First-principles data

Q: What does r2SCAN meta-GGA give for the (321) surface of Ag3Sn2Si3P6 (I-43m) (remark: may be polar)?
A: The γ_surf is 0.93 J m⁻².

Task: estimate the HSE06, on the structure from r2SCAN+U result for Ca3Fe7Si6O24 (C2, no. 5).
Answer: ε_∞ 3.68

Q: What does r2SCAN+U+rVV10 give for delafossite CuCoO2 (R-3m)?
A: The ρ is 6.60 g cm⁻³ and the decomposition energy ΔE_d (compound minus competing phases) is -9 meV atom⁻¹.

Q: What does r2SCAN meta-GGA give for Sn3Si2O(PO4)6 (R-3, no. 148)?
A: The incompressibility is 62 GPa.

Q: What does r2SCAN meta-GGA give for the (10-14) face of Ta2VMn3 (P-3m1, no. 164) (spin-unpolarized)?
A: The γ_surf is 3.54 J m⁻².

Q: What does r2SCAN+rVV10 give for Ge5S18 (P2, no. 3)?
A: The static ε_r is 6.2.

Task: estimate the r2SCAN meta-GGA result for Zn2HfMo4N8 (P2/m, no. 10).
Answer: ρ 8.54 g cm⁻³, decomposition energy ΔE_d (compound minus competing phases) -22 meV atom⁻¹ and atomization energy per atom 5.41 eV/atom

Q: What does HSE06 with spin-orbit coupling give for LaBi2Te4I (P3m1, no. 156)?
A: The α_R (CBM, HSE06) is 3.62 eV Å, the overall proportion of CBM spin polarization along one axis from HSE06 is 50 %, the difference between the minimum direct gap and the fundamental gap (HSE06+SOC) is 0.00 eV, the HSE06-calculated overall uniaxial share of spin polarisation at the valence band edge is 50 % and the valley splitting at the valence band maximum (HSE06) is 0.000 meV.

Q: What does r2SCAN+rVV10 give for Zn4In2As3I5 (Amm2, no. 38)?
A: The G-modulus is 16 GPa and the elastic modulus is 40 GPa.

Q: What does r2SCAN meta-GGA give for Ti2W (P-3m1, no. 164)?
A: The magnetic moment per atom is 0.00 Bohr magnetons per atom.

Q: What does r2SCAN meta-GGA give for the (101) face of BaOs2Si2 (Fddd, no. 70)?
A: The γ_surf is 1.49 J m⁻².

Task: estimate the r2SCAN with independent particles and HSE06's gap result for Cd4ZnSe5 (R3m, no. 160).
Answer: polarization anisotropy of the absorption onset 0.10 eV, high-frequency dielectric constant ε_∞ in the independent-particle approximation 6.17, theoretical maximum solar cell efficiency for a film 30 nm thick 7.6 % and linear absorption coefficient at a wavelength of 589 nm 4.91 per μm